Within r2SCAN+rVV10, HfO2 in the polar orthorhombic Pca2_1 structure doped with Sn at 6.25% of cation sites and containing uncompensated O vacancies at 1.56% of O sites (stress-free, one quasi-random Hf30Sn2O63 cell) is found to have an average Born effective charge of Sn of 4.01 e, an average Born effective charge of Hf of 5.21 e and an average Born effective charge of O of -2.61 e.